RuCo5Ni (Cm), (010) surface, 5.1 Å film / DFT-PBE / mean distance to the nearest neighbour: 2.392 Å / distance between the film's outermost nuclei: 3.635 Å / shortest distance between two atoms: 2.364 Å
MnFe (P4/mmm), (110) surface, 6.9 Å film / DFT-PBEsol (remark: doubtful) / mean distance to the nearest neighbour: 2.318 Å / distance between the film's outermost nuclei: 5.024 Å / shortest distance between two atoms: 2.298 Å
Nb1 P4 Ta1 (Cm), (010) surface plane, film 8.2 angstroms in thickness / DFT-PBE / mean distance to the nearest neighbour: 2.414 Å / distance between the film's outermost nuclei: 6.709 Å / shortest distance between two atoms: 2.182 Å
Ca1 O2 Te1 Ti1 (P3m1), (112̄0) surface plane, film 3.7 angstroms in thickness / DFT-PBE / mean distance to the nearest neighbour: 2.085 Å / distance between the film's outermost nuclei: 3.280 Å / shortest distance between two atoms: 1.867 Å
NbW2 (I4/mmm), (001) surface, 14.5 Å film / DFT-PBE / mean distance to the nearest neighbour: 2.723 Å / distance between the film's outermost nuclei: 12.56 Å / shortest distance between two atoms: 2.678 Å
Re1 S3 Te1 W1 (P2₁/m), freestanding sheet, 3-layer-thick film / r2SCAN+rVV10 / mean distance to the nearest neighbour: 2.435 Å / height between the outermost atoms: 16.71 Å / mean spacing of the layers: 6.603 Å
Ni1 Pd1 Si1 (P6̄2m), (101̄0) surface plane, film 15.8 angstroms in thickness / DFT-PBEsol / mean distance to the nearest neighbour: 2.337 Å / distance between the film's outermost nuclei: 14.45 Å / shortest distance between two atoms: 2.266 Å
InAlPAs (R3m), (11-20) surface, 16.3 Å film / DFT-PBEsol / mean distance to the nearest neighbour: 2.443 Å / distance between the film's outermost nuclei: 15.29 Å / shortest distance between two atoms: 2.350 Å
N2 Ti1 Zr1 (P6̄m2), (112̄0) surface plane, film 7.6 angstroms in thickness / DFT-PBEsol / mean distance to the nearest neighbour: 2.066 Å / distance between the film's outermost nuclei: 6.191 Å / shortest distance between two atoms: 1.964 Å
C2 F1 Sc3 (P3̄m1), (112̄0) surface plane, film 8.3 angstroms in thickness / DFT-PBEsol / mean distance to the nearest neighbour: 2.157 Å / distance between the film's outermost nuclei: 6.452 Å / shortest distance between two atoms: 2.066 Å
cristobalite-type boron arsenate, (100) surface plane, film 4.5 angstroms in thickness / DFT-PBEsol / mean distance to the nearest neighbour: 1.489 Å / distance between the film's outermost nuclei: 3.051 Å / shortest distance between two atoms: 1.414 Å
chalcopyrite ZnSiP2 (I-42d), (110) surface, 3.8 Å film / DFT-r2SCAN / mean distance to the nearest neighbour: 2.190 Å / distance between the film's outermost nuclei: 2.734 Å / shortest distance between two atoms: 2.147 Å
B2 NiMn (Pm-3m), (110) surface, 6.2 Å film / DFT-PBE / mean distance to the nearest neighbour: 2.480 Å / distance between the film's outermost nuclei: 4.197 Å / shortest distance between two atoms: 2.429 Å
1T-HfS2 (P-3m1), sheet, 3 layers / PBE+D3(BJ) / mean distance to the nearest neighbour: 2.543 Å / height between the outermost atoms: 14.47 Å / mean spacing of the layers: 5.777 Å
Ta2S5 (Pmmn), (010) surface, 7.3 Å film / DFT-PBEsol / mean distance to the nearest neighbour: 2.272 Å / distance between the film's outermost nuclei: 5.799 Å / shortest distance between two atoms: 2.176 Å
Al1 Ge1 Na1 (P4/nmm), (100) surface plane, film 4.2 angstroms in thickness / DFT-PBEsol / mean distance to the nearest neighbour: 2.631 Å / distance between the film's outermost nuclei: 2.270 Å / shortest distance between two atoms: 2.485 Å
Fe3Sn (P63/mmc), (0001) surface, 8.5 Å film / DFT-PBEsol / mean distance to the nearest neighbour: 2.498 Å / distance between the film's outermost nuclei: 6.966 Å / shortest distance between two atoms: 2.436 Å
gallium (Cmce), (001) surface plane, film 4.6 angstroms in thickness / DFT-PBE / mean distance to the nearest neighbour: 2.540 Å / distance between the film's outermost nuclei: 2.401 Å / shortest distance between two atoms: 2.540 Å
Hf1 Si6 Ta2 (C222), (001) surface plane, film 13.3 angstroms in thickness / DFT-r2SCAN / mean distance to the nearest neighbour: 2.577 Å / distance between the film's outermost nuclei: 11.23 Å / shortest distance between two atoms: 2.551 Å
In1 N2 Sc1 (Cm), (010) surface plane, film 5.3 angstroms in thickness / DFT-PBEsol / mean distance to the nearest neighbour: 2.047 Å / distance between the film's outermost nuclei: 3.539 Å / shortest distance between two atoms: 1.962 Å
Bi1 Ce2 O2 (I4/mmm), (101) surface plane, film 3.8 angstroms in thickness / DFT-PBEsol / mean distance to the nearest neighbour: 2.383 Å / distance between the film's outermost nuclei: 1.997 Å / shortest distance between two atoms: 2.198 Å
B2AlN3 (I-4m2), (100) surface, 4.1 Å film / DFT-PBE / mean distance to the nearest neighbour: 1.588 Å / distance between the film's outermost nuclei: 2.848 Å / shortest distance between two atoms: 1.519 Å
Au1 Sn1, (101̄0) surface slab, about 8 Å thick, with silver in place of the outermost tin / DFT-PBEsol / mean distance to the nearest neighbour: 2.707 Å / height between the outermost atoms: 5.075 Å / distance from a replaced site to the nearest atom of the rest of the film: 2.705 Å
As1 In3 N1 P1 (P3m1), (112̄0) surface plane, film 4.0 angstroms in thickness / DFT-r2SCAN / mean distance to the nearest neighbour: 2.303 Å / distance between the film's outermost nuclei: 2.941 Å / shortest distance between two atoms: 2.068 Å